| Crystal | Space group | Theory | Computed E_gap [eV] |
|---|---|---|---|
| Cd₆STeSe₄ | C2/m | optPBE-vdW | 0.0 |